formula & symmetry & case & theory & average nearest-neighbor distance ⟨dNN⟩ [Å] & distance between the top and bottom atomic planes of the slab [Å] & minimum distance between any two atoms [Å] \\
\hline
lanthanum palladium germanide LaPdGe2 & #63 & (001) slab, 6.6 Å thin film & r2SCAN meta-GGA & 2.671 & 4.621 & 2.461 \\
ordered In0.4Ga0.2Al0.4As(100) slab & #5 & 9.2 Å thin film & r2SCAN meta-GGA & 2.527 & 8.293 & 2.414 \\